DFT results

compound & symmetry & case & functional & trap level Et − Ev (+/0) [eV] & trap depth Ec − Et (+/0) [eV] \\
\hline
S4 Sr1 Y2 & Cmcm & fluorine replacing sulfur, direct coordinates 0 0.45 0.25, Wyckoff symbol 4c & r2SCAN+rVV10 with HSE06 band edges & 2.22 & 0.02 \\